{"formula": "alpha-Si₃N₄", "sg": "No. 159", "case": "Sn(Si), on the 6c site with 4 N neighbours at a mean 1.74 Å", "xc": "DD-RSH-CAM", "remark": "the carriers may be the host's own; a charge may not be stable", "transition level above valence band (-2/-4) [eV]": 6.71, "transition level below conduction band (-2/-4) [eV]": 0.55}
{"formula": "one Br atom on free-standing monolayer 1H-MoS₂ with O in place of one S of the upper face", "case": "where it lands from below", "xc": "rev-vdW-DF2 on r²SCAN+rVV10 geometries", "net spin moment [μB]": 1}
{"formula": "Al diffusion along the Σ11 (113)[1-10] symmetric tilt grain boundary in bcc Mo", "xc": "RPBE", "remark": "the same calculation in r2SCAN missed its lab check", "energy of the substitutional Al above the most stable state of Al there [eV]": 0.00, "energy of the pair of substitutional Al and a vacancy on Mo sites above the most stable state of Al there [eV]": 1.19, "energy of the Al interstitial or interstitialcy above the most stable state of Al there [eV]": 0.92}
{"formula": "gaseous W(HCOO)Br4", "xc": "ωB97M-V//ωB97X-V", "ground-state spin multiplicity": 2}
{"formula": "N on O's site in amorphous Ga-Zn oxide (Ga:Zn = 1:2)", "case": "at an O site originally bonded to Ga at 1.77 Å, Zn at 1.90 Å, Zn at 1.96 Å", "xc": "DD-PBE0", "remark": "a learned potential made the glass; not checked against measurements, and a related check on crystals missed; one site in one model", "reaction energy of filling the O vacancy (negative if favourable) (from ½N2, charge 0 when empty and -1 when filled, Fermi level at the conduction band minimum) [eV]": 0.00, "reaction energy of filling the O vacancy (negative if favourable) (from ½N2, charge +2 when empty and -1 when filled, Fermi level at the conduction band minimum) [eV]": -2.62}
{"formula": "amorphous ternary oxide containing indium and gallium in a mole ratio of 2 to 1", "case": "O atom (of a hydroxyl; neighbours In at 2.24 Å (which has 5 O), In at 2.29 Å (6 O), In at 2.37 Å (6 O); H at 0.982 Å; 0.98 Å from the defect) at interstitial H (charge -1; as a hydroxyl; nearest metals In at 2.4 Å, In at 2.5 Å, In at 2.5 Å, In at 2.9 Å and Ga at 3.2 Å)", "xc": "HSE06 on r²SCAN geometries", "remark": "such values missed their lab check; a learned potential made the glass; it may ionize in a larger cell; metals trap two of the electrons, and in HSE06 such forms are almost never as stable as charge +1; includes a lasting rearrangement of the glass; the sign means little, as η is near 1", "quadrupole coupling C_Q of ¹⁷O [MHz]": 4.69, "field-gradient asymmetry η": 0.86}
{"formula": "silicon–carbon bond rupture by F⁻ together with NH₄⁺ in water for the Si(OH)F₂–CH₃ cluster representing a low-k organosilicate", "case": "3 further explicit waters, etchant at 1 mol/L, its parts already together, an alternative to the lowest path found, associative path", "xc": "PBE0-D3(BJ)/SMD//B3LYP-D4", "remark": "this method missed its lab check", "Gibbs energy barrier at 25 °C (largest rise from the reactants or any minimum reached first) [kJ/mol]": 153.9}
{"formula": "overall reaction W(CH₃)₆(g) + 3 N₂H₄(g) → W(s) + 6 HCN(g) + 12 H₂(g)", "xc": "RPBE//rev-vdW-DF2", "remark": "this method missed its lab check, putting depositions too far uphill", "electronic reaction energy [eV]": 5.36, "reaction free energy with each gas at 1 bar (200 °C) [eV]": -6.02, "reaction free energy with each gas at 1 bar (300 °C) [eV]": -7.83, "reaction free energy with each gas at 1 bar (400 °C) [eV]": -9.67}
{"formula": "dissociative electron ionisation of isolated TaCl₅(PH₃) (products: TaCl₅, PH₃⁺, 2 e⁻)", "xc": "CCSD(T)//ωB97X-D3(BJ)", "remark": "not checked against measurements", "thermochemical threshold energy at 0 K [eV]": 10.45}
{"formula": "alpha-Al₂O₃", "sg": "No. 167", "case": "Ca(Al)–Ge(Al) pair, charge +1, spin 1/2, about C1 symmetry, nucleus: Al with 6 O at 1.84 to 1.98 Å, 1.87 Å from the atom with the most spin", "xc": "PBEsol on HSE06 geometries", "remark": "the isotropic part lacks core polarization", "isotropic ²⁷Al hyperfine coupling a [MHz]": -9.69, "axial ²⁷Al hyperfine coupling b (A∥ = a + 2b) [MHz]": 0.61}
{"formula": "In-O bond cleavage in In(OH)₂(H₂O)-OIn(OH)₂(H₂O) by (COOH)2(aq), with In(OH)₂(H₂O)-OIn(OH)₂(H₂O) as a model cluster for In₂O₃", "case": "3 further explicit waters, etchant at 1 mol/L, a path on which the metal first binds the new group", "xc": "PBE0-D3(BJ)/SMD//B3LYP-D4", "remark": "this method missed its lab check; includes the metal's uptake of water; the metal may hold too few waters; forms with a further bridge, which can be much lower, were left out", "Gibbs energy of the product complex relative to the separated reactants (25 °C) [kJ/mol]": -106.2}
{"formula": "lone chromium (Cr) atom on free-standing pristine monolayer 1H-WSe₂, lattice stretched 6% in both in-plane directions", "xc": "HSE06+rVV10 on r²SCAN+rVV10 geometries", "remark": "not checked against measurements; the top is a crossing of two electronic states; a trap on the path costs more to leave", "barrier to pass through the sheet from where it lands [eV]": 1.08}
{"formula": "V₂AlC", "sg": "No. 194", "case": "interstitial Sb (Sbᵢ) diffusion", "xc": "PBEsol on r²SCAN geometries", "remark": "not checked against measurements", "migration barrier (within the (001) plane) [eV]": 1.55, "upper bound on the migration barrier (in all three dimensions) [eV]": 7.60, "solution energy at the highest saddle (against bulk Sb) [eV]": 5.72, "energy of the true interstitial above the lowest form, where it takes a host atom's site [eV]": 1.52, "migration barrier as a true interstitial, never resting on a host atom's site [eV]": 5.50}
{"formula": "4H-SiC", "case": "P(Si)–Sc(Si) pair, 4H polytype, charge +1, C1 symmetry", "xc": "r²SCAN", "mean distance from P to 2 C neighbours (for the defect's P) [Å]": 1.782, "net spin moment [μB]": 1}
{"formula": "the reaction SiH3Cl* → SiH2Cl* + H* on Si-terminated PtSi(011) (axes b < a < c) precovered with 4.4 PF3 per nm²", "case": "1.58 nm² cell", "xc": "harmonic transition-state theory on r²SCAN+rVV10//rev-vdW-DF2", "remark": "the same calculation in rev-vdW-DF2 missed its lab check on clean surfaces' barriers; the layer rearranges into a lower form than its reference; the layer has a lower arrangement that the search missed; counts from the reactant's rearranged layer; the search may have missed a lower arrangement of the layer", "log10 of the forward rate constant in s⁻¹ (200 °C)": 11.6, "log10 of the forward rate constant in s⁻¹ (300 °C)": 11.5, "log10 of the forward rate constant in s⁻¹ (400 °C)": 11.5}
{"formula": "Zn-substituted Ti₅Si₃(0001) (one Si replaced in the terminating Si/Ti plane)", "xc": "BEEF-vdW on rescaled rev-vdW-DF2 geometries", "remark": "the same calculation in rev-vdW-DF2 missed its lab check on pure metals", "substitution energy (Zn taken from solid Zn, Si returned to solid Si) [eV]": 1.41, "segregation energy (from the like site 5.1 Å deep, negative if this site is favored) [eV]": -0.46}
{"formula": "baddeleyite-type HfO₂", "case": "S(O)–W(Hf) pair, charge +1, spin 1/2, on the O site with 4 Hf at a mean 2.20 Å, about C1 symmetry, nucleus: Hf with 6 O at 2.00 to 2.36 Å and 1 S at 2.48 Å, 3.77 Å from the atom with the most spin", "xc": "HSE", "remark": "hardly checked against measurements for such a metal; the isotropic part lacks core polarization", "isotropic ¹⁷⁷Hf hyperfine coupling a [MHz]": 16.9, "axial ¹⁷⁷Hf hyperfine coupling b (A∥ = a + 2b) [MHz]": 0.97}
{"formula": "antipolar orthorhombic (Pbca) ZrO2 with Sr on 3.12% of the cation sites and Nb on 6.25% of the cation sites", "case": "stress-free, one quasi-random Zr29Nb2SrO64 cell", "xc": "HSE06 on r²SCAN+rVV10 geometries", "remark": "not checked against measurements", "energy relative to the polar Pca21 phase [meV per formula unit]": -7.6}
{"formula": "one adsorbed Cu atom on a (111)-oriented Au substrate compressed by 1.5% along both in-plane directions", "xc": "GGA-PBEsol", "remark": "the same calculation in r2SCAN+rVV10 missed its lab check on metal adatoms", "adsorption energy from the free atom (negative if bound) [eV]": -2.920}
{"formula": "Hf(CH3O)(MeCp)2(CH3) adsorbed on Hf/N-terminated HfN(100)", "xc": "rev-vdW-DF2", "zero-point energy change on adsorption [eV]": -0.06, "net Bader charge on the adsorbate [e]": -0.84, "work function change on adsorption (one adsorbate per 1.54 nm²) [eV]": -0.14, "highest harmonic wavenumber of the adsorbate [cm-1]": 3128}
{"formula": "germanium interstitial in amorphous ZrO₂", "case": "charge +1, Fermi level at mid-gap, mean over cells' lowest sites", "xc": "r²SCAN", "remark": "not checked against measurements; a learned potential made the glass; charge or spin leaves the guest in some cells", "solution energy (against bulk Ge) [eV]": 1.44, "solution energy (against a free Ge atom) [eV]": -2.44}
{"formula": "polar Pca2₁ phase of ZrO₂ with 6.25 cat.% Nd and compensating vacancies on 1.56% of O sites", "case": "(111) film at -2% biaxial strain, one quasi-random Zr30Nd2O63 cell, single domain, axis 1 the long one and 3 along the polarization as counted from fluorite", "xc": "GGA-PBEsol", "remark": "not checked against measurements", "elastic constant C44 [GPa]": 72, "elastic constant C55 [GPa]": 67, "elastic constant C66 [GPa]": 101}
{"formula": "reaction Cu(hfac)(vtms)* → Cu(hfac)* + vtms* on Cu(111)", "case": "hfac: hexafluoroacetylacetonate, vtms: vinyltrimethylsilane, SiC5H12", "xc": "r²SCAN+rVV10//rev-vdW-DF2", "remark": "this method puts whole depositions too far uphill", "reaction energy (each species adsorbed separately) [eV]": 0.34}
{"formula": "amorphous GeS₂ network", "case": "reaction S-S + HBr → S-Br + H-S of one molecule with one S-S bond, at one 2.06 Å bond picked as typical, with the attacked S bonded to 1 S and 1 Ge, and the leaving S to 1 S and 1 Ge at an angle of 94° to the bond", "xc": "PBE0-D3(BJ) on r²SCAN+rVV10 geometries", "remark": "not checked against measurements; a learned potential made the glass", "energy of the molecule beside the bond before it reacts (relative to the free gas and the empty glass) [eV]": -0.44}